The (10-10) surface of LaIr in P63/mmc (3.8 Å film) was studied in r2SCAN, where its electron work function equals 2.2 eV.
The (010) surface plane of Au3Sn2Sb in C2/c (8.5 Å thick film) was studied in HSE06, where its electron work function equals 4.5 eV.
A film with its surfaces parallel to the (110) planes of Rh4Pt5 (slab thickness ca. 12 Å, Miller indices {100} in the underlying cubic lattice, Ir substitution at the outermost Pt positions) was studied in HSE06, where its electron work function equals 5.7 eV.
Within HSEsol, a Ta(Mo)^{0} center (site 2 of 3) in TaNb2Mo3 in Pmma (simulation box of 24 atoms) is found to have an average DOS within approximately ±0.4 eV of the Fermi level of 0.684 states/eV per atom.
The (110) surface plane of TiW2Mn in F-43m (4.3 Å thick film) was studied in rMS-RPBEl, where its average DOS within approximately ±0.2 eV of the Fermi level equals 1.000 states/eV per atom.
Pd4AuSn in C2/m was studied in LDA (remark: doubtful: it includes the strain energy of another functional's geometry), where its ΔH_f equals -0.3 eV/atom.
Within r2SCAN, Y2PTe in R-3m is found to have a lattice parameter a of 4.125 angstrom and a unit-cell parameter c of 21.14 angstrom.
A neutral Fr interstitial in Fr2PtTe2 in Immm (35-atom cell, from the pure elements) was studied in MS-PBEl (remark: doubtful: it includes the strain energy of another functional's geometry), where its formation energy E_f equals 2.2 eV.
BaSrPdAl in R3m was studied in rev-vdW-DF2, where its average DOS within approximately ±0.4 eV of the Fermi level equals 0.879 states/eV per atom.
A Ni(Hf) center in 1T-hafnium ditelluride in P-3m1 (1/9 substitution) was studied in r2SCAN (remark: doubtful: it includes the strain energy of another functional's geometry), where its substitution energy E_sub equals 3.4 eV.
The (010) surface plane of Mg2Ir3Zn3 in Amm2 (11.8 Å thick film) was studied in PBEsol, where its calculated bandgap energy equals 0.0 eV.
A V(Ge)^{0} center in FeNi6Ge in P4/mmm (simulation box of 32 atoms) was studied in r2SCAN, where its average DOS within approximately ±0.4 eV of the Fermi level equals 0.590 states/eV per atom, its spin polarisation of the electronic states near the Fermi level equals -47.44 %, its total spin magnetic moment of the cell equals 26.27 μ_B and its largest atomic spin magnetic moment equals 3.237 μ_B.